amorphous Ga-Zn-O with Ga:Zn = 1:1, O atom (bonded to 1 Ga and 3 Zn; 3.29 Å from the defect) at interstitial H (charge +1; as a hydroxyl; nearest metals Ga at 2.4 Å, Ga at 2.5 Å, Zn at 2.8 Å, Zn at 2.8 Å and Ga at 3.0 Å) by LAK on r2SCAN geometries (remark: such values missed their lab check; a learned potential made the glass) → ¹⁷O quadrupolar coupling constant C_Q -1.13 MHz
near-interface W_Ga plus H in an a-Al2O3/a-InGaZnO4 stack, 2.6 Å into the a-InGaZnO4 from interface 2 by HISS (remark: one site in one model; includes a wider rearrangement of the stack; an unsure charge correction; its depth differs with its charge; not checked against measurements) → binding energy Eb referenced to an isolated H atom, positive for a bound state, for the Fermi level at the valence band maximum of amorphous InGaZnO4 6.55 eV, binding energy with respect to atomic H (positive = exothermic binding) at EF = EV + Eg/2 of amorphous InGaZnO4 4.78 eV, E_bind of H (isolated-atom reference, positive = stable against loss of the atom), EF at the amorphous InGaZnO4 CBM 3.00 eV
pristine Ru(0001) slab, band of the in-plane vibration of H bonded to three Ru (the 3rd highest in wavenumber of 3 such; 2 modes per cell) at the reacting site after the step SiH2Cl* → SiH2* + Cl* (earlier: SiH2Cl2 dissociates at its bond to Cl), 1.0 nm² supercell by r2SCAN+rVV10 (remark: such values missed their lab check in r2SCAN+rVV10; two H had left the Si atom beforehand, which the equation doesn't show; the product may have lower forms) → harmonic vibrational frequency (intensity-weighted average) 768 cm^-1, vibrational wavenumber in the harmonic approximation with hydrogen exchanged for deuterium 543 cm^-1
polar o-phase (Pca21) Hf0.5Zr0.5O2 (001) film with 4 layers of metal ions and vacuum on both sides, polar c axis, alternating Hf/Zr planes, (1×2) surface cell, 1 O²⁻ added to the positive face and as many removed from the negative face per 53 Å² by HSE06 on r2SCAN+rVV10 geometries (remark: not checked against measurements; it may have no barrier to the lower form; only metastable; the k-mesh can miss a band edge) → ionization energy at the positive polar face 7.78 eV, EA of the positively polarized surface 3.22 eV, EA (negative polar face) 3.47 eV
the reaction CCCHCHCC* → CCHCHCC* + C* on Ir(100) by rev-vdW-DF2 → C–C separation in the transition state of the bond undergoing scission 2.22 Å, absolute value of the transition-state imaginary frequency, frozen slab 396 cm^-1, Bader charge on the adsorbate in the transition state (net) -1.08 e, zero-point energy contribution to the forward activation barrier -0.05 eV
single Mo atom on S-deficient freestanding monolayer 1T-SnS2, one S atom removed from the top surface by rev-vdW-DF2 on r2SCAN+rVV10 geometries (remark: not checked against measurements; a trap on the path costs more to leave; from below, a trap on the path costs more to leave) → energy barrier for penetration through the sheet from above, measured from the landing site 1.09 eV, Eb(bottom→top) through the sheet, referenced to the landing site 1.58 eV
substitutional P at the Si site 3.4 Å below the Si/Ti-terminated TiSi(210) surface, lattice parameters b < c < a by r2SCAN+rVV10 on rescaled rev-vdW-DF2 geometries (remark: the same calculation in rev-vdW-DF2 missed its lab check on pure metals) → E_form(P_Si) with respect to PH3(g) − 3/2 H2(g) and solid Si -0.77 eV, segregation energy ΔE_seg referenced to a like site 5.0 Å beneath the surface (negative values favour this site) -0.07 eV
cluster of 4 Re atoms on Ag(111), not reacted with the substrate by RPBE (remark: the same calculation in r2SCAN+rVV10 missed its lab check) → energy of the heaped or upright form relative to the flat-lying form 0.49 eV
H at an O vacancy site in amorphous In Ge oxide with In and Ge in the atomic ratio 5:1, EF = E_CBM, μ referenced to ½O2 and ½H2 by HISS (remark: a learned potential made the glass; not checked against measurements) → root-mean-square deviation of the formation energy from its site average, charge +1 0.32 eV
free-standing (110) slab of tetragonal (P42/nmc) HfO2 with 6 cation layers, orientation given for a 3.6 × 3.6 × 5.2 Å bulk cell, each surface carrying 2 adsorbed NH3 per 26 Å² by r2SCAN+rVV10 (remark: not checked against measurements; it may have no barrier to the lower form; only metastable) → surface stress σs parallel to the 5.04 Å side of the cell (+ tensile, − compressive) -1.76 N/m, surface stress τ transverse to the 5.04 Å unit-cell edge (τ > 0 tensile) -2.02 N/m, magnitude of the surface shear stress along the 5.04 Å cell edge 0.01 N/m
α-cristobalite SiO2(101) bearing 2.4 OSiMe3 groups and 2.4 OH groups per nm², reaction O-H* + ZnEt2 → O-ZnEt* + C2H6 (first ligand exchange), 1.63 nm² surface cell by rev-vdW-DF2//r2SCAN+rVV10 (remark: r2SCAN+rVV10 missed its lab check on barriers) → barrier height ΔE‡ referenced to the adsorbed reactant state 0.87 eV, energy of the activated complex with the isolated reactants taken as zero 0.26 eV, backward activation energy from the adsorbed product complex 1.74 eV, overall ΔE‡ including the desorption step (greatest rise from any state to any that follows it) 0.87 eV
amorphous Si3N4 with F and NH surface densities of 4.3 and 4.3 nm⁻², respectively, etch step (*N)2(*NH)SiF + HF(g) + HF(g) → (*N)(*NH)SiF2 + *NH + HF(g) (HF breaking the Si-N back bond (to *N), with a second HF as the proton's relay), cleavage of the 1.80 Å bond of the Si initially coordinated by F at 1.59 Å and N at 1.69, 1.80 and 1.84 Å, cell area 1.16 nm² by r2SCAN+rVV10 (remark: not checked against measurements; one patch of a glass that a learned potential made; one site of one small amorphous model; the surface is metastable, as it has a lower form) → ΔE_ads of the co-adsorbed reactant pair (negative if favorable) -1.18 eV, overall reaction energy at the best site identified (reactants and products both separated) -2.29 eV
cubic In2O3, N-Al pair (N(O)–Al(In)), charge 0, spin 1/2, on the In site with 6 O at a mean 2.18 Å, about C1 symmetry, nucleus: N with 1 Al at 2.01 Å and 3 In at 2.16 to 2.47 Å, part of the defect and with the most spin by DD-PBE0 on HSE06 geometries → ¹⁴N isotropic hyperfine coupling constant 21.8 MHz, ¹⁴N anisotropic hyperfine constant b (A∥ = a + 2b) 36.1 MHz, ¹⁴N nuclear quadrupole coupling constant 5.47 MHz, net spin within the atom's Voronoi cell 0.823 electrons
pristine (111) facet of Ni, ordered monolayer of the amine C10H6F17N (R-NH2 → RNH2*, R = 1H,1H,2H,2H-perfluorodecyl), molecular coverage 3.21 nm⁻², 1 per periodic cell by r2SCAN+rVV10 on rev-vdW-DF2 geometries (remark: this kind of calculation missed its lab check; such changes were mostly too negative) → ΔΦ -1.32 eV
interstitial H in amorphous In-Ti-O with an In/Ti atomic ratio of 5/1, S1 (155-atom structural model) by HSE06 (remark: a learned potential made the glass; not checked against measurements; the RPA puts such levels lower in energy) → (+1/-1) CTL below the CBM (minimum-energy site for each charge, hydridic H only at -1) -0.90 eV, EC − ε(+1/-1) with each charge state at its lowest-energy site -0.45 eV
(-111) HfF4 surface, reaction Hf* + 4 F* + 4 C2H6(g) → Hf vacancy + Hf(C2H5)4(g) + 4 HF(g) at a top Hf atom (originally bonded to 6 F), surface unit cell of 1.78 nm² by RPBE//r2SCAN+rVV10 (remark: r2SCAN+rVV10 missed its lab check on which materials etch) → energy change of the overall reaction per etched atom 11.30 eV
process BCl2(NC4H8)(g) + e⁻ → BCl(NC4H8)(g) + Cl⁺(g) + 2e⁻, ligand: pyrrolidino by r2SCAN-D4//ωB97X-D3(BJ) (remark: not checked against measurements) → 0 K thermochemical threshold energy 18.09 eV
Ta3N5 in the amorphous state, reaction Ta-N + HBr → Ta-Br + H-N of one molecule with one Ta-N bond, one typical bond, r = 2.18 Å, θ(Ta–N–Ta) = 92°/95° to it, nearest neighbors of attacked Ta: 6 N, of leaving N: 3 Ta by PBE0-D3(BJ) on r2SCAN+rVV10 geometries (remark: the same calculation in r2SCAN+rVV10 missed its lab check on reaction energies; a learned potential made the glass; other bonds change too; the search is unsure in glasses with a metal; the molecule falls apart with no barrier; the attacked bond doesn't fully break; the energy may include a settling of the glass) → ΔrE relative to the infinitely separated molecule and glass, negative if exoergic 1.67 eV
V2AlC (P6_3/mmc), Na diffusion via vacancies, on the Al sublattice, in a pair with one Al vacancy by PBEsol on r2SCAN geometries (remark: not checked against measurements) → solute–vacancy binding energy (positive = attractive) -0.07 eV
polar o-phase (Pca21) Hf0.5Zr0.5O2 (111) film with 6 layers of metal ions and vacuum on both sides, polar axis c, Hf and Zr in alternate planes, with 1 × (OH⁻ added on the positive face and H⁺ added on the negative face), doped with 1 Sr for Hf and 1 O vacancy per 45 Å² cell, dopants in the outermost cation layer at the polarization's negative face by PBEsol on r2SCAN+rVV10 geometries (remark: not checked against measurements; includes a lasting rearrangement of the host; sensitive to the arrangement of H) → change in E_vac(positive polar face) − E_vac(negative polar face) due to doping 0.76 eV
bare rutile-phase SnO2(110) slab, reaction Sn* + 2 GaCl3(g) → [2 Ga in Sn's place, with 2 Cl adsorbed]* + SnCl4(g) at a top Sn atom (originally bonded to 5 O), surface unit cell of 1.29 nm² by r2SCAN+rVV10 (remark: not checked against measurements; sensitive to the slab's thickness; the new atom lies far from the old one's site) → reaction energy for the conversion step -2.72 eV
second transition state in the aqueous cleavage of the Ge-Si bond of Ge(OH)2-Si on an edge of a ten-atom cage cut from silicon and capped with H, as on a (100) face, with Si elsewhere (a cluster model of SiGe) by HF2⁻, 3 further explicit waters, etchant at 1 mol/L, associative path; at this point: Ge-Si breaks by ωB97M-V/SMD//B3LYP-D4 → Wiberg bond order between the central Ge and the leaving Si 0.06, IAO atomic charge at the Ge centre 1.36 e, leaving-silicon IAO charge -0.43 e
In-Ga-Zn oxide (amorphous, 1:2:1 metal atomic ratio), O atom (neighbours Zn at 1.91 Å (which has 4 O), Ga at 1.97 Å (4 O), Zn at 2.11 Å (5 O), In at 2.15 Å (6 O); 3.38 Å from the defect) at an O vacancy holding one H (charge 0; as H on metal; the missing O was bonded to 1 In, 1 Ga and 1 Zn; nearest metals Zn at 1.7 Å, Ga at 2.0 Å, In at 2.6 Å, Ga at 3.1 Å and Ga at 3.3 Å) by HSE06 on r2SCAN geometries (remark: not checked against measurements; a learned potential made the glass; it may ionize in a larger cell; this form is never the stable one in HSE06) → ¹⁷O Fermi contact term -46.6 MHz, smallest-magnitude principal value of the ¹⁷O hyperfine tensor -38.8 MHz, intermediate-magnitude principal value of the ¹⁷O hyperfine tensor -39.0 MHz, ¹⁷O hyperfine coupling Azz (largest-magnitude principal value) -62.1 MHz
In-Ga-Zn oxide (amorphous, 2:3:1 metal atomic ratio), O atom (bonded to 1 Ga and 3 Zn at 1.89 to 2.11 Å), melt-quench model no. 6, without defects by LAK on r2SCAN geometries (remark: such values missed their lab check; a learned potential made the glass) → ¹⁷O quadrupolar coupling constant C_Q 2.39 MHz
gaseous FeCpEt(CO)2, name: dicarbonyl(cyclopentadienyl)(ethyl)iron by ωB97M-V//ωB97X-D3(BJ) → weight of Fe-centered 3d orbitals in the vertical-ionization hole orbital 82 %, weight of C-centered 2p orbitals in the vertical-ionization hole orbital 11 %, weight of O-centered 2p orbitals in the vertical-ionization hole orbital 4 %, RMS radius of the orbital vacated by vertical ionization 1.2 Å
reaction Al(CH3CH(CH2)CH3)2Cl* → Al(CH3CH(CH2)CH3)2* + Cl* on Al/Cu-terminated θ-CuAl2(101) by optB88-vdW//rev-vdW-DF2 (remark: the same calculation in rev-vdW-DF2 missed its lab check) → activation energy from the adsorbed reactant 0.06 eV, transition-state energy referenced to the vapour-phase reactant -1.60 eV
Mg/Nb co-doped tetragonal ZrO2 (P42/nmc) with 6.25% Mg and 12.5% Nb on the cation sites, zero stress, one Zr26Nb4Mg2O64 special quasirandom structure (SQS) by r2SCAN (remark: not checked against measurements) → theoretical band-gap energy (counting any defect levels) 3.44 eV
θ-TaN(0001) terminated by a full layer of NH at the sites of the next N layer, reaction N-Ta(NtBu)(NEt2)2* + H → N-Ta(NtBu)(NEt2)* + HNEt2 (ligand's removal by a hydrogen atom; following N-H* + Ta(NtBu)(NEt2)3 → N-Ta(NtBu)(NEt2)2* + HNEt2; the grafted Ta is bonded to one N of the surface), surface cell area 0.89 nm² by r2SCAN+rVV10 → transition-state interatomic distance of the H–N bond made in the reaction 1.44 Å, d(Ta–N) at the TS (bond cleaved) 2.18 Å, lower limit of the transition-state imaginary frequency 1199 cm^-1
an O vacancy with added S near the interface of SiO2 on the polar faces of 4H-SiC, 0.7 Å into the amorphous SiO2 from interface 2, the C face, (000-1), of 4H-SiC against SiO2 by HSE06 (remark: one site in one model; not checked against measurements) → passivation reaction energy (negative if exothermic) exchanging atoms with orthorhombic S8 (Fermi level at mid-gap of 4H-SiC) -0.60 eV, passivation reaction energy (negative if exothermic) from H2S, releasing H2 (Fermi level at mid-gap of 4H-SiC) -0.17 eV
low-density amorphous InGaZnO4 (5.53 g/cm³), Zn atom (bonded to 4 O; 3.47 Å from the defect) at an O vacancy with one H 4.3 Å away (charge +1; as H on metal; the missing O was bonded to 3 Ga and 1 Zn; the metals nearest to the vacant site are Ga at 2.1 Å, Zn at 2.2 Å, Ga at 2.4 Å, Ga at 2.5 Å and Ga at 3.1 Å) by LAK on r2SCAN geometries (remark: such values missed their lab check; a learned potential made the glass; the structure isn't a minimum in HSE06; the sign means little, as η is near 1) → C_Q (e²qQ/h) of ⁶⁷Zn -18.9 MHz
amorphous Al2O3 with a surface OH density of 7.2 nm⁻², band of the symmetric Al-O stretch of OH bonded to two Al (one mode per cell), 1.1 nm² supercell by rev-vdW-DF2 (remark: such values missed their lab check in r2SCAN+rVV10; one small patch, and a learned potential made the glass; less sure, as it couples to atoms that were held) → band position (harmonic approximation) 614 cm^-1
(0001)-oriented wurtzite-phase ZnO, surface-hydroxylated to 5.6 bridging OH groups/nm², O atom (in C2H7O3Sn; bonded to C and Sn, and to Zn of the surface) of the adsorbed product of the step O-Sn(OMe)3* + H2O → O-Sn(OH)(OMe)2* + MeOH (earlier: Sn(OMe)4 monomer binds at O-H and loses OMe as MeOH), adsorbate coverage of 0.92 per nm² by r2SCAN+rVV10 (remark: the slab has an unscreened polarization field; the product may have lower forms) → d(O–C) 1.41 Å, d(O–Sn) 2.08 Å, O–Zn bond length to the surface 2.01 Å, height h above the top non-H atom of the adsorbate-free slab 0.7 Å